With transition-state theory on rev-vdW-DF2//r2SCAN+rVV10, we obtain for the reaction O-H* + Ru(cymene)(chd) → O-Ru(chd)(cymene·H)* (Ru(cymene)(chd) = (1,3-cyclohexadiene)(p-cymene)ruthenium) on a-SiO₂ slab with 4.1 surface OH per nm² (surface cell area 1.45 nm², p = 10 Pa) (remark: this method missed its lab check on sticking probabilities; a lower path may exist; one patch of a glass that a learned potential made; the adsorbed and transition states count from slightly different forms of the surface; the product can fall back, so it assumes a further step that takes 1 s; the reference surface relaxed to a lower form; the slab has a lower form; with estimated vibrations) a common logarithm of the net per-site reaction rate in s⁻¹ at 150 °C, competition from other reactions ignored of -7.9, a common logarithm of the net per-site reaction rate in s⁻¹ at 250 °C, competition from other reactions ignored of -9.5, a common logarithm of the net per-site reaction rate in s⁻¹ at 350 °C, competition from other reactions ignored of -10.6 and a common logarithm of the net per-site reaction rate in s⁻¹ at 450 °C, competition from other reactions ignored of -11.4.